Simulation summary

With LAK on r2SCAN geometries, we obtain for a Zn atom (bonded to 4 O; 2.43 Å from the defect) at interstitial H (charge +1; as a hydroxyl; nearest metals Zn at 2.4 Å, In at 2.6 Å, In at 2.7 Å, In at 2.8 Å and In at 2.8 Å) in amorphous InGaZnO4 (cooled at 3 K/ps) (remark: such values missed their lab check; a learned potential made the glass) an electric quadrupole interaction constant C_Q(⁶⁷Zn) of 28.4 MHz.